A C atom (in a molecule with no bond to the surface; bonded to 3 H and Hf; C-Hf 2.27 Å) of intact adsorbed HfCp2Me2 on a-SiO2 (4.1 OH/nm²) (at a coverage of 0.69/nm²) was studied in HSE06 ΔSCF on r2SCAN+rVV10 geometries (remark: not checked against measurements; one small patch, and a learned potential made the glass; the surface is metastable, as it has a lower form), where its core-level C 1s binding-energy shift (relative to C bonded to 3 H and Hf in gaseous HfCp2Me2) equals 0.16 eV.